Computed values

Formula	Symmetry	System	Theory	Calculated bandgap energy [eV]
BeCdZnTe3	P3m1	(11-20) surface, 8.5 Å film	HSE06	2.70
(100)-oriented BaSr<sub>4</sub>Ca<sub>8</sub> surface	No. 12	18.9 Å thick layer	HSEsol	0.00
Fr<sub>2</sub>AsOF<sub>5</sub>	No. 107	-	TASK	5.30
(110)-oriented TiRuRhAl surface	No. 216	8.5 Å thick layer	HSE06	0.00